Simulation summary

At the optB88-vdW//r²SCAN+rVV10 level, the reaction C6H13S* → C6H12 + SH* at a full inhibitor layer of hexanethiol (bound by HexSH → C6H13S* + ½ H2; 5.7 per nm²) on bare Ru(0001) surface (1.57 nm² surface unit cell) (remark: r2SCAN+rVV10 missed its lab check on layers' densities and losses) shows an energy of reaction to the adsorbed products of 1.30 eV.